compound, symmetry, case, functional, result
NiZrSi4, "R-3m, rhombohedral", -, PBE, density 4.576 g cm⁻³; ⟨dNN⟩ 2.400 Å; lattice constant a 3.706 Å; cell parameter along the c axis 24.00 Å; average Zr-site bond length (8 nearest neighbors) 2.785 Å
ordered Si1.5Ge1.5N4, "Pm, monoclinic", -0.5% biaxial strain in the (001) plane, CHGNet 0.3.0 (machine-learned potential), volume 12 A^3/atom